{"compound": "Si-site C complexed with F in the vicinity of the interface between SiO2 and basal-plane 4H-SiC", "system": "3.2 Å into the 4H-SiC from interface 1, the Si face, (0001), of 4H-SiC against SiO2", "method": "DFT-HSE06", "remark": "one site in one model; this method missed its lab check", "Fermi contact term of the C-13 hyperfine interaction on the highest-spin-density atom, charge state +2 [MHz]": 116.2}